Simulation summary

* monoclinic C7H4BrNO [P2_1, #4], at 1 GPa: evGW0@r2SCAN computed E_gap 5.21 eV
* HfSnSe2Te2 [Cm]: HSE06+D3(BJ) E_f -0.72 eV per atom
* fcc Ar [Fm-3m]: LDA (remark: doubtful) mh* (harmonic average over directions) 1.829 m_e
* rhombohedral ZrTi6Sn4 [R-3m, #166], biaxially strained by +2% in the (0001) plane: GGA-PBEsol near-Fermi-level density of states (DOS, window half-width ≈ 0.4 eV) 1.083 states/eV per atom, strain energy 10.69 meV atom⁻¹, avg. in-plane stress (+ = tension) 4.468 GPa
* trigonal GeSb4S7 [P-3m1, #164], biaxially strained by -0.75% in the (0001) plane: r2SCAN+rVV10 V/N 23.3 Å^3/atom
* C7H4Cl2O [P21], -3% biaxial strain in the (001) plane: HISS computed E_gap 4.15 eV
* hexagonal CaRh3Sn2 [P6/mmm, #191]: HSE bulk elastic modulus 126 GPa
* tetragonal BaMg2AgSi [I4mm, #107], biaxially strained by +1% in the (001) plane: r²SCAN strain energy 1.073 meV atom⁻¹, avg. in-plane stress (+ = tension) 0.750 GPa
* cubic CH4 [I-43m, #217], at 1 GPa: rVV10 (remark: without LO-TO splitting) highest-frequency Γ mode without LO–TO splitting 3079 cm^-1
* WMoCr2C2 [Pm]: r²SCAN unit cell dimension a 4.547 Å, b lattice parameter 2.917 Å, c lattice constant 5.037 Å, theoretical density 10.15 g cm⁻³, average nearest-neighbor distance 2.016 Å, β (conventional cell) 93.72 deg
* monoclinic Be2Sn2P3Sb [C2, #5]: r²SCAN mh* (harmonic average over directions) 0.181 m_e, isotropic shear modulus μ (Hill approximation) 48.61 GPa, E_VRH 118.6 GPa, ν_VRH 0.220, polycrystalline longitudinal elastic wave velocity vl 5.489 km/s
* V2AlC MAX phase [P63/mmc]: LAK computed E_gap 0.00 eV [experiment: band gap 0 eV (MAX phase, a metal, no gap)]